| Compound | Functional | Ea for O2 dissociation [eV] | Dissociative ΔE_ads of O2 [eV] | Work function prior to adsorption of O2 [eV] |
|---|---|---|---|---|
| O2/Al(111) system at 1/4 ML O precoverage | BEEF-vdW (Quantum ESPRESSO, free layers: 2, k points: 12, layers: 4) | 0.00 | -9.37 | 4.19 |
| O2/Pd(111) system at 1/2 ML O precoverage | the mean of r²SCAN and BEEF-vdW | 1.88 | 0.69 | 6.43 |
| O2 on 1 ML Pd/Ru(0001) at an oxygen coverage of 1/4 ML | the mean of r²SCAN and BEEF-vdW | 1.06 | 0.15 | 6.12 |
| O2 on a monolayer of Pd on Pt(111), bare | BEEF-vdW (VASP) | 0.12 | -1.96 | 5.32 |
| O2 on clean Cu(111) | the mean of r²SCAN and BEEF-vdW | 0.00 | -2.83 | 4.88 |
| O2/Ti(0001) system at 1/2 ML O precoverage | the mean of r²SCAN and BEEF-vdW | 0.00 | -10.49 | 4.68 |
| O2 on an O-precovered, Ni(111)-supported Co monolayer (3/8 ML O, remote from the pair) | the mean of r²SCAN and BEEF-vdW | 0.00 | -2.39 | 6.35 |
| O2 on clean Ir(111) | r²SCAN (our DFT code, free layers: 2, k points: 12, layers: 6) | 0.00 | -3.57 | 5.56 |
| O2 on a monolayer of Rh on Ru(0001), with oxygen at 3/4 ML | the mean of r²SCAN and BEEF-vdW | 1.3 | -0.80 | 6.55 |
| O2 on 1 ML Rh/Pt(111) at an oxygen coverage of 3/4 ML | r²SCAN (our DFT code, free layers: 2, k points: 12, layers: 4) | 0.28 | -3.38 | 6.54 |
| O2 on 1 ML Mo/W(110) at an oxygen coverage of 1/4 ML | the mean of r²SCAN and BEEF-vdW | 0.00 | -7.62 | 4.75 |
| O2 on a monolayer of Rh on Ir(111), bare | the mean of r²SCAN and BEEF-vdW | 0.00 | -3.82 | 5.17 |